Simulation summary

- sixfold-coordinated site on the α-AlF3 (01-12) surface, reaction Al(hfac)3* → Al vacancy + Al(hfac)3(g) at a top Al atom (originally bonded to 6 F), periodic surface cell, 1.92 nm² in area: HSE06-D3(BJ)//r²SCAN+rVV10 (remark: not checked against measurements; a state may be metastable) energy to desorb the etch product 2.88 eV
- alpha-Al2O3, Tc_Al, charge +2, spin 1, about C1 symmetry, nucleus: Tc with 6 O at 1.85 to 1.99 Å, part of the defect and with the most spin: HSE06 (remark: transition-metal guests' couplings missed their lab check; the orbital term is left out, and may be large) principal value of A(⁹⁹Tc) smallest in magnitude -209 MHz, intermediate-magnitude principal value of the ⁹⁹Tc hyperfine tensor -376 MHz, principal value of A(⁹⁹Tc) largest in magnitude -427 MHz, core-polarization correction to a_iso(⁹⁹Tc) -81.4 MHz
- gas-phase dissociative ionization e⁻ + PdMe2(PMe3) → PdMe2⁺ + PMe3 + 2 e⁻: PBE0-D3(BJ)//ωB97X-D3(BJ) (remark: not checked against measurements) thermochemical onset at 0 K 9.52 eV
- gas-phase ligand exchange Rh(acac)(cod) + SiCl4 → Rh(cod)Cl + SiCl3OC(CH3)(CHC(CH3)(O)), acac: acetylacetonate, cod: 1,5-cyclooctadiene: transition-state theory with Eckart tunneling on r²SCAN-D4//ωB97X-D3(BJ) (remark: not checked against measurements) log10 of the bimolecular rate constant in cm³/(molecule·s) at 100 °C (high-pressure limit) -23.4, log10 of the bimolecular rate constant in cm³/(molecule·s) at 200 °C (high-pressure limit) -21.8, log10 of the bimolecular rate constant in cm³/(molecule·s) at 300 °C (high-pressure limit) -20.7, log10 of the bimolecular rate constant in cm³/(molecule·s) at 400 °C (high-pressure limit) -20.0
- H-transfer step from adsorbed CH2C(O)CHC(CH2)O to the Rh(100) surface, CH2C(O)CHC(CH2)O* → CH2C(O)CHC(CH)O* + H*: RPBE//rev-vdW-DF2 barrier height from the adsorbed reactant to the transition state 0.78 eV
- an extra Ag atom in hydrogenated amorphous silicon nitride (SiN:H) with 20% H, charge 0, mean over cells: DD-PBE0 on r²SCAN geometries (remark: not checked against measurements; the glass is a bond-switching model; charge or spin leaves the guest in some cells; the glass settles at the lowest site, which raises the barrier) diffusion barrier for 10 Å of travel starting at the global-minimum site 1.79 eV
- Pt (Fm-3m, no. 225), free-standing (111) nanofilm (thickness 0.68 nm), 3 atomic layers thick, top surface covered by an ordered nitrogen overlayer at 7.5 atoms nm⁻²: RPBE on rescaled PBEsol geometries DOS at E_F per conductor atom 1.41 states/(eV atom)
- reaction Al(EtCp)(CH3)* → Al(EtCp)* + CH3* on Al/Ru-terminated RuAl(110): r²SCAN+rVV10//rev-vdW-DF2 (remark: this method puts whole depositions too far uphill; an adsorbate's ring lies on the surface, and has nearly left its metal; the slab's lower magnetic state isn't used) Δ_rE for separately adsorbed species 0.08 eV
- a 6-layer stack of WS2 in AbA CaC AbA BcB AbA BcB stacking, sites lettered from the bottom, anions in capitals: r²SCAN+rVV10 (remark: not checked against measurements) interlayer binding energy per van der Waals gap 22.39 meV/Å²
- hydroxylated monoclinic ZrO2(-111) surface (4.5 bridging OH/nm²), surface Zr atom (bonded to 6 O, and to C of the adsorbate; 1.6 Å below the adsorbate-free surface's top heavy atom) beside intact adsorbed Ru(EtCp)2, adsorbate coverage of 0.75 per nm²: HSE06 ΔSCF on r²SCAN+rVV10 geometries (remark: its lab check passed, but had no case like this; its calibration, in a metal, may not carry over; less sure for a transition metal in a compound) BE(Zr 3d5/2) relative to E_vac of the surface prior to adsorption (single-line experimental calibration) 185.91 eV
- gaseous ZrCl3(dmae), name: trichloro(2-dimethylaminoethoxo)zirconium: G0W0@ωB97X-D3(BJ)//ωB97X-D3(BJ) (remark: not checked against measurements) BE of occupied level 1 (levels counted from the highest, degeneracies grouped) 10.8 eV, BE of occupied level 2 (levels counted from the highest, degeneracies grouped) 11.1 eV, BE of occupied level 3 (levels counted from the highest, degeneracies grouped) 11.4 eV, BE of occupied level 4 (levels counted from the highest, degeneracies grouped) 11.6 eV, BE of occupied level 5 (levels counted from the highest, degeneracies grouped) 11.9 eV, BE of occupied level 6 (levels counted from the highest, degeneracies grouped) 12.0 eV
- Ga/Ta-substituted CaTiO3 in the perovskite structure (1 Ti-site Ga and 1 Ti-site Ta per 8 f.u.), minimum-energy configuration among those sampled, fully optimized, P1 symmetry, a ≤ b ≤ c in pseudocubic notation: PBEsol on r²SCAN+rVV10 geometries (remark: not checked against measurements) average a-axis dynamical effective charge of oxygen -2.95 e, average Born dynamical charge of O along b -2.97 e, mean Z*_cc(O) -2.94 e
- O vacancy near the o-Hf0.5Zr0.5O2(100)/a-SiO2 interface, 5.7 Å into the a-SiO2 from interface 1: HSE06 (remark: one site in one model; a metastable level; includes a wider rearrangement of the stack; this method missed its lab check) thermodynamic transition level (+2/+1) with respect to the valence band maximum of orthorhombic Hf0.5Zr0.5O2 3.38 eV, thermodynamic transition level (+1/0) with respect to the valence band maximum of orthorhombic Hf0.5Zr0.5O2 3.00 eV
- Ga-site-doped GaSb (F-43m) with 5.5×10²⁰ Cd atoms per cm³ (3.12% of that sublattice), neutral dopants in a periodic supercell, lattice constants fixed at the undoped r2SCAN+rVV10 values, without SOC: r2SCAN (remark: not checked against measurements) hole–dopant coupling strength (RMS matrix element × cell volume, Δk = 0.52 Å⁻¹, 0.30 eV from the VBM) 78 eV Å³
- Cl⁻ formation from gaseous MoCl5(OH) by electron-induced ion-pair dissociation, leaving MoCl4(OH)⁺: CCSD(T)//ωB97X-D3(BJ) (remark: not checked against measurements; some of this molecule's thresholds have a large triples correction) thermochemical onset at 0 K 6.73 eV
- a single Au adatom at a B step (with a triangular microfacet) of Al(111): transition-state theory on PBEsol with r²SCAN+rVV10's prefactor (remark: the same calculation in r2SCAN+rVV10 missed its lab check on barriers) jump rate per path over the step edge to the lower terrace at 25 °C 8.3e+06 s⁻¹, jump rate per path over the step edge to the lower terrace at 100 °C 9.7e+07 s⁻¹, jump rate per path over the step edge to the lower terrace at 250 °C 1.6e+09 s⁻¹, jump rate per path over the step edge to the lower terrace at 400 °C 7.5e+09 s⁻¹